{"formula": "Mn₅CP₂", "sg": "C2/m", "xc": "r2SCAN+rVV10", "volumetric mass density [g cm⁻³]": 6.53, "energy relative to competing phases [meV per atom]": 50, "cohesive energy Ec [eV atom⁻¹]": 4.42, "DOS at the Fermi level [per eV per atom]": 0.39}
{"formula": "barium zirconium nitride (BaZrN₂)", "sg": "P4/nmm", "xc": "DFT-r2SCAN", "volumetric mass density [g cm⁻³]": 5.83, "cohesive energy Ec [eV atom⁻¹]": 5.86}
{"formula": "LaMg₂MnGaP₄", "sg": "Cm", "xc": "r2SCAN+rVV10", "volumetric mass density [g cm⁻³]": 3.84, "energy relative to competing phases [meV per atom]": 59, "cohesive energy Ec [eV atom⁻¹]": 4.04, "DOS at the Fermi level [per eV per atom]": 0.07}
{"formula": "Au5Ge2As3", "sg": "Cm", "xc": "r2SCAN+rVV10", "volumetric mass density [g cm⁻³]": 11.30, "energy relative to competing phases [meV per atom]": 221, "cohesive energy Ec [eV atom⁻¹]": 3.49, "DOS at the Fermi level [per eV per atom]": 0.29}
{"formula": "CdMoTe2", "sg": "Cm", "xc": "r2SCAN+rVV10", "volumetric mass density [g cm⁻³]": 6.22, "energy relative to competing phases [meV per atom]": 26, "cohesive energy Ec [eV atom⁻¹]": 3.44, "DOS at the Fermi level [per eV per atom]": 0.21}
{"formula": "NaBa₂B₁₇C", "sg": "P4mm", "xc": "DFT-r2SCAN", "volumetric mass density [g cm⁻³]": 3.68, "cohesive energy Ec [eV atom⁻¹]": 6.00, "DOS at the Fermi level [per eV per atom]": 0.02}
{"formula": "tantalum cobalt boride (Ta₃CoB₄)", "sg": "Pmmm", "xc": "DFT-r2SCAN", "volumetric mass density [g cm⁻³]": 12.84, "energy relative to competing phases [meV per atom]": 43, "cohesive energy Ec [eV atom⁻¹]": 7.38, "DOS at the Fermi level [per eV per atom]": 0.31}
{"formula": "ZrNbMoS5", "sg": "C2/c", "xc": "r2SCAN+rVV10", "volumetric mass density [g cm⁻³]": 4.76, "energy relative to competing phases [meV per atom]": 48, "cohesive energy Ec [eV atom⁻¹]": 5.61, "DOS at the Fermi level [per eV per atom]": 0.10}